First-principles data

Calculations on the Ti–O complex (Ti_{Hf}–Oᵢ) in ferroelectric orthorhombic HfO₂ (charge +1, spin 1/2, about C1 symmetry, nucleus: O with 1 O at 1.31 Å, 1 Ti at 2.16 Å and 1 Hf at 2.22 Å, part of the defect and with the most spin) with PBEsol on HSE06 geometries (remark: this charge is never the stable one; the electron may be partly the host's own; the sign means little, as η is near 1) yield an oxygen-17 quadrupole coupling constant (QCC) of -12.5 MHz.
With DD-PBE0 on HSE06 geometries, we obtain for the N–P complex (N_{O}–P_{Si}) in tetragonal HfSiO₄ [I4₁/amd] (charge -1, spin 1/2, about C1 symmetry, nucleus: O with 1 Si at 1.61 Å and 2 Hf at 2.18 to 2.19 Å, 2.19 Å from the atom with the most spin, the higher in isotropic coupling's size of 2 such) (remark: this charge is never the stable one; the sign means little, as η is near 1) an oxygen-17 quadrupole coupling constant (QCC) of -2.76 MHz.
Calculations on Si on Hf's site next to a vacancy of O in HfZrO4 [Pc] (polar orthorhombic phase, Hf and Zr in alternate (001) planes, charge -1, spin 1/2, on the O site with 2 Hf and 1 Zr at a mean 2.11 Å, about C1 symmetry, nucleus: O with 2 Zr at 2.05 to 2.13 Å and 1 Hf at 2.09 Å, 3.04 Å from the atom with the most spin) with r2SCAN on HSE06 geometries yield an oxygen-17 quadrupole coupling constant (QCC) of 1.47 MHz and a ∫(ρ↑ − ρ↓) dV over the atom's Voronoi cell of 0.019 electrons.
With r2SCAN on HSE06 geometries, we obtain for the Al–Li complex (Al_{Ga}–Li_{Ga}) in β-Ga₂O₃ (charge +1, spin 3/2, on the Ga site with 4 O at a mean 1.84 Å and the Ga site with 6 O at a mean 2.00 Å, about C1 symmetry, nucleus: O with 3 Ga at 1.85 to 2.01 Å, 4.93 Å from the atom with the most spin) (remark: the ground state is unsure) an oxygen-17 quadrupole coupling constant (QCC) of 2.57 MHz and a ∫(ρ↑ − ρ↓) dV over the atom's Voronoi cell of 0.172 electrons.